First-principles data

Crystal, Symmetry, Case, Theory, Remark, Theoretical energy gap [eV], lab value
h-BN, -, uniaxial strain ∥ [11̄00]: -1.5%, HSE06@PBE, -, 4.85, "unstrained BN (h-BN, P63/mmc): band gap 5.9 eV (approximate)"
wurtzite ZnSe, -, "+2% (0001) biaxial strain, out-of-plane dimension fixed", optB88-vdW, -, 1.02, "unstrained ZnSe (wurtzite, P63mc): band gap 2.8 eV (0 K, direct)"
SiSSe, P3m1, -, PBE+D3(BJ), -, 0.59, -
TiSnSe4, Imma, "-2.25% biaxial strain in the (001) plane, other dimensions held", GGA-PBE, -, 0.00, -
NaLiCo2O4, P2/m, -, r²SCAN, -, 1.58, -
SnSi₃Ge₄, P3m1, +1.2% (0001) biaxial strain, GFN1-xTB (tight binding), doubtful: so small a gap may close between the k-points, 0.07, -
GeSi₁₁, Pmm2, uniaxial strain ∥ [010]: +2%, HSE, -, 0.96, -
Ga₂YLaO₆, P3m1, -, HSE, -, 2.47, -
SiSe₂, P3₁21, +1% (0001) biaxial strain, PBE0, -, 3.11, unstrained SiSe2 (phase not stated): band gap 2.4 eV
ZnSiO₃, Ibam, -1.5% (001) biaxial strain, HSE06@PBE, -, 5.48, -
BiSbI₆, -, "two-dimensional crystal, biaxially strained in plane by +1.6%", HSE, -, 2.90, -
AlB₃P₄, Pmm2, -, r²SCAN, -, 0.33, -